{"compound": "elpasolite K2LiAlF6", "method": "HSE06 hybrid DFT", "calculated least direct gap [eV]": 10.22}
{"compound": "CsRb(BF4)2", "space_group": "R-3m", "method": "r2SCAN meta-GGA", "magnetic moment [μB per atom]": 0.00}
{"compound": "HgCdSi2As4", "space_group": "#82", "method": "a calculation of effective masses (r2SCAN on HSE06's structure, without spin-orbit coupling)", "distance from the holes' edge to the other spin's [eV]": 0.00, "mean mass of the heavier carrier in r2SCAN [mₑ]": 0.26}
{"compound": "HfCuAl2 intermetallic", "space_group": "#123", "method": "r2SCAN meta-GGA", "resistivity at 300 K of a square wire 8 nm wide in r2SCAN [μΩ cm]": 20.9}